| formula | case | functional | remark | EA [eV] |
|---|---|---|---|---|
| lead iodide | two-dimensional structure, bilayer, parallel stacking, I over I | PBE+D3(BJ) | - | 3.77 |
| cadmium fluoride | two-dimensional structure, bilayer, parallel stacking, F over F | PBE+D3(BJ) | - | 5.23 |
| Si₃H | two-dimensional structure, bilayer, one layer rotated by 180°, H directly above H | rev-vdW-DF2 | - | 3.92 |
| molybdenum ditelluride | two-dimensional structure, two monolayers stacked with a 180° twist, tellurium above molybdenum | HSE06@PBE | - | 3.54 |
| GaS | sheet, two layers, parallel, S over S | vdW-DF-cx | - | 3.94 |
| InGaS2 | sheet, two layers, parallel, S over a hollow | r2SCAN | doubtful | 4.76 |
| Al₂SeS | two-dimensional structure, parallel-stacked bilayer with Se in the hollow position | BLYP+D3 | doubtful | 3.51 |
| InSbSeTe₂ | two-dimensional structure | PBE+D3(BJ) | doubtful | 4.81 |
| WS2 | sheet | r2SCAN+rVV10 | - | 3.98 |
| tin diselenide | two-dimensional structure, bilayer, parallel stacking, Se over Se | PBE+D3(BJ) | - | 5.22 |
| GaInSe₂ | two-dimensional structure, bilayer, parallel stacking, Se over Se | LDA | doubtful | 4.74 |
| Sb₂SeTe₂ | two-dimensional structure, two monolayers stacked with a 180° twist, tellurium above antimony | PBE+D3(BJ) | doubtful | 4.88 |
| bismuth telluride | two-dimensional structure, parallel-stacked bilayer with Te directly above non-interfacial Te | RPBE+D3 | - | 4.38 |
| WSSe | two-dimensional structure | PBE | doubtful | 3.19 |
| InSbSe₂Te | two-dimensional structure | PBE+D4+SOC | doubtful | 4.98 |
| tin disulfide | two-dimensional structure, two monolayers stacked with a 180° twist, sulfur above tin | HSE06 | - | 5.05 |
| Bi₂SeTe₂ | two-dimensional structure, two monolayers stacked with a 180° twist, tellurium above selenium | r2SCAN | doubtful | 4.41 |
| Ga2TeSe | sheet, two layers, turned 180°, Te over a hollow | rev-vdW-DF2 | doubtful | 4.85 |
| germanium carbide | two-dimensional structure, 180°-twisted bilayer with C in the hollow position | SCAN | - | 3.85 |
| SnSSe | sheet, two layers, parallel, Se over Se | PBE+D3(BJ) | doubtful | 5.55 |
| GaSe | sheet, two layers, turned 180°, Se over Ga | PBE+D3(BJ) | - | 3.94 |
| bismuth sulfide | two-dimensional structure | PBE+D3(BJ) | - | 5.26 |
| PtSSe | sheet, two layers, parallel, S over S | HSE06 | doubtful | 4.14 |
| SbGaSe₂S | two-dimensional structure, two monolayers stacked with a 180° twist, selenium above antimony | LDA | doubtful | 4.95 |
| WSTe | two-dimensional structure | r2SCAN | doubtful | 2.99 |
| cadmium iodide | two-dimensional structure, bilayer, 180° twist, I above subsurface I | PBE+D3(BJ) | - | 3.92 |
| GeBi₂SeTe₃ | two-dimensional structure | LDA | doubtful | 4.43 |
| In₂SeS | two-dimensional structure, two monolayers stacked with a 180° twist, selenium above sulfur | PBE+D3(BJ) | doubtful | 4.84 |
| molybdenum disulfide | two-dimensional structure | rSCAN | - | 4.29 |
| ZrSSe | two-dimensional structure, two monolayers stacked with a 180° twist, sulfur above selenium | HSEsol | doubtful | 5.30 |
| MoSeTe | two-dimensional structure | PBEsol | doubtful | 3.45 |
| zirconium nitride bromide | two-dimensional structure, two monolayers stacked with a 180° twist, bromine above nitrogen | HSE06 | - | 4.31 |